Calculated properties

NiCo2O4 [Fd-3m] by r2SCAN meta-GGA -> magnetic moment 0.3 μ_B/atom [measured: saturation moment per atom = 0.179 μB (spinel)]
Cu2FeTiSe4 [I-42m, No. 121] by HSE06 hybrid DFT -> magnetic moment 0.0 μ_B/atom
Zn2V3CoO8 [Cmc21, No. 36] by PBE+U -> magnetic moment 0.1 μ_B/atom
CrZn3Tl2Se4 [P-4m2] by r2SCAN meta-GGA -> magnetic moment 0.4 μ_B/atom
LaFeS3 [Pm-3m, No. 221] by AM05 -> magnetic moment 0.5 μ_B/atom
CrFeB2 [Pmc21, No. 26] by RPBE -> magnetic moment 0.6 μ_B/atom
Ti3VO8 [P2/m, No. 10] by r2SCAN meta-GGA -> magnetic moment 0.1 μ_B/atom
HgMnSSe [R3m, No. 160] by PBE+rVV10L -> magnetic moment 0.0 μ_B/atom
FeCdIn8 [C222, No. 21], strained +3.6% in shear between [010] and [100] by WC -> magnetic moment 0.2 μ_B/atom
VNbO4 [Cmmm, No. 65], spin-polarized, FM by HSE03 -> magnetic moment 0.3 μ_B/atom
BaMnSb2 [I4/mmm] by RPBE -> magnetic moment 0.0 μ_B/atom
V6GaGe [Pm-3] by DFT (PBE) -> magnetic moment 0.2 μ_B/atom
Hf2VSe6, 2D form by PW91 -> magnetic moment 0.1 μ_B/atom
VO2(R) by DFT (PBE) -> magnetic moment 0.3 μ_B/atom
SrFe2PbO6 [P4/mmm, No. 123] by TPSS -> magnetic moment 0.7 μ_B/atom
V3SnS8, 2D form by r2SCAN meta-GGA -> magnetic moment 0.3 μ_B/atom
FeAl [Pm-3m], -2% uniaxial strain along [001] by DFT (PBEsol) -> magnetic moment 0.4 μ_B/atom
Pt3Fe5 [P4mm, No. 99], 12 GPa by r2SCAN meta-GGA -> magnetic moment 1.9 μ_B/atom
LaVO3 [Pm-3m, No. 221] by optB86b-vdW -> magnetic moment 0.1 μ_B/atom
La2FeAlO6 [P4/mmm] by DFT-LDA -> magnetic moment 0.2 μ_B/atom
Li4In3CoO8 [C2/m] by r2SCAN meta-GGA -> magnetic moment 0.0 μ_B/atom
Fe2Pt3Pd3 [Cmmm], at 20 GPa by DFT (PBE) -> magnetic moment 1.0 μ_B/atom
TiVO4 [Cmmm, No. 65], (100) biaxial strain, ε = -2.4% by DFT (PBE) -> magnetic moment 0.2 μ_B/atom
Co2PdPtNi2 [P3m1, No. 156], uniaxial [0001] strain of +1.6% by r2SCAN+rVV10 -> magnetic moment 1.0 μ_B/atom